First-principles data

Ba1 F2 Mg1 (No. 166) by LDA => cell volume per atom 22 Å3/atom
Cd2 Na4 S2 Se1 Te1 (No. 8) by PBEsol+D3(BJ) => CBM effective mass 0.12 m₀
SrMgCu2Zn2 (P-3m1), on the lattice of SrMgAu2Zn2 by r²SCAN => ⟨dNN⟩ 2.742 Å, avg. NN distance at the Cu site (7 neighbors) 2.703 Å
Hf2NbTe6 (P-31m) by r²SCAN+D3(BJ) => cell volume per atom 29 Å3/atom
Ge1 N1 (No. 58) by HSE06 => calculated band-gap energy 2.0 eV
Ti3WIn2 (P4/mmm) by r²SCAN => electrical resistivity at 300 K 94 μΩ·cm
C1 F1 N2 Sc1 (No. 63) by HSE06 => calculated smallest valence-to-conduction band gap at the same k-point 3.162 eV
Cu1 La2 Li1 O2 Se2 (No. 115) by GGA-PBEsol => cell volume per atom 18 Å3/atom